Calculated properties

We ran r2SCAN meta-GGA on Yb₂ZnOsO₆ in C2/m and found that its ωp is 0.37 eV, its square root of the mean-square Fermi velocity is 0.22 ×10⁵ m/s, its ρ0 × λ is 90.3 ×10⁻¹⁶ Ω m², its minimum plasma frequency is 0.16 eV, its ωp,max is 0.51 eV and its figure of merit ρλ along the optimal transport axis is 52.4 ×10⁻¹⁶ Ω m².
When La2Au4Al3 in Cmce is calculated with r2SCAN meta-GGA, the unscreened plasma energy of the conduction electrons is 2.85 eV, the smallest principal value of unscreened ħω_p is 2.66 eV, the energy of the lowest-lying plasmon is 12.57 eV, the −ε′/ε″ (633 nm) is 0.50, the αs (opaque sample) is 35 % and the light transmittance τv of a 10 nm layer is 24 %.
When BaPtZn₂P in I4mm is calculated with r2SCAN meta-GGA, the D(EF) is 0.31 per eV per atom.
We ran r2SCAN meta-GGA on MoMn₃Pd₁₂ in P4/mmm and found that its average net Bader charge per Mo atom is 1.08 e, its average net Bader charge per Mn atom is 0.96 e and its average net Bader charge per Pd atom is -0.33 e.